Simulation summary

CrSO4·5H2O (space group P-1) by r2SCAN+U+rVV10 and HSE06 → clamped-ion dielectric permittivity ε(∞) 2.34, lattice contribution to the permittivity ε_latt 3.46, real part of the refractive index 1.53, linear birefringence 0.026, optical reflectivity at photon energies below Eg 0.044, αe 13.3 Å³ per formula unit
CaPtSbO6 (space group P-31c) by r2SCAN → net magnetic moment μ 0.11 μ_B/atom